First-principles data

Fe₅Li₄O₂₄P₆ (P1, no. 1) / r2SCAN+U / formation energy -2.30 eV atom⁻¹